{"compound": "Mo8Al3B", "space_group": "P422", "method": "DFT (PBEsol)", "bulk modulus [GPa]": 224}
{"compound": "tetragonal Au2KP2", "space_group": "I4/mmm", "method": "DFT (PBEsol)", "bulk modulus [GPa]": 83}
{"compound": "tetragonal CuTi2W", "space_group": "P4/mmm", "method": "DFT (PBEsol)", "bulk modulus [GPa]": 163}
{"compound": "tetragonal BiCa2Cs2Sb", "space_group": "P4mm", "method": "SevenNet-0 (machine-learned potential)", "remark": "doubtful: it relaxed to a cell whose proportions differ from the given one's by over 8%", "bulk modulus [GPa]": 20}
{"compound": "monoclinic Ba2CdO3", "space_group": "C2/c", "method": "DFT (PBEsol)", "bulk modulus [GPa]": 66}
{"compound": "tetragonal Al4Ir5Li", "space_group": "P4/mmm", "method": "DFT (PBEsol)", "bulk modulus [GPa]": 226}
{"compound": "hexagonal Al3MnTiZr2", "space_group": "P6mm", "method": "DFT (PBEsol)", "bulk modulus [GPa]": 104}
{"compound": "hexagonal Al6Ga2Ru", "space_group": "P-62m", "method": "HSE06 hybrid DFT", "bulk modulus [GPa]": 100}
{"compound": "triclinic GeIr2SnTe8", "space_group": "P-1", "method": "DFT (PBEsol)", "bulk modulus [GPa]": 54}
{"compound": "Ca2PtSn", "space_group": "P4/mmm", "method": "PET-OMAD-S (machine-learned potential)", "bulk modulus [GPa]": 50}
{"compound": "monoclinic BaP2Pt", "space_group": "P2/m", "method": "HSE06 hybrid DFT", "bulk modulus [GPa]": 76}
{"compound": "orthorhombic AlBGaInSb4", "space_group": "P222", "method": "DFT (PBEsol)", "bulk modulus [GPa]": 57}
{"compound": "rhombohedral BrCaSeTl", "space_group": "R3m", "method": "DFT-LDA", "bulk modulus [GPa]": 28}
{"compound": "VRuP", "space_group": "F-43m", "method": "DFT (PBEsol)", "bulk modulus [GPa]": 220}
{"compound": "tetragonal AsBaBiMn2", "space_group": "I4mm", "method": "SevenNet-0 (machine-learned potential)", "remark": "not the ground state", "bulk modulus [GPa]": 43}
{"compound": "rhombohedral ordered K2S0.5Se0.5", "space_group": "R-3m", "method": "DFT (PBEsol)", "bulk modulus [GPa]": 19}
{"compound": "hexagonal AgLiLu", "space_group": "P-62m", "method": "DFT (PBEsol)", "bulk modulus [GPa]": 56}
{"compound": "tetragonal LiMgRbS2", "space_group": "I-4m2", "method": "DFT (PBEsol)", "bulk modulus [GPa]": 27}
{"compound": "hexagonal PV", "space_group": "P-6m2", "method": "PET-OMAD-S (machine-learned potential)", "bulk modulus [GPa]": 179}
{"compound": "monoclinic CdK2O4Pb", "space_group": "P2/m", "method": "HISS+SOC", "bulk modulus [GPa]": 92}
{"compound": "orthorhombic Ag2PtZr", "space_group": "Cmcm", "method": "MACE-MPA-0 (machine-learned potential)", "bulk modulus [GPa]": 117}
{"compound": "monoclinic Al2As2In2PSb", "space_group": "Pm", "method": "MACE-MPA-0 (machine-learned potential)", "bulk modulus [GPa]": 61}
{"compound": "hexagonal RhSiTi", "space_group": "P63/mmc", "method": "DFT (PBEsol)", "bulk modulus [GPa]": 205}
{"compound": "trigonal AsO6PbPt", "space_group": "P312", "method": "BLYP", "bulk modulus [GPa]": 81}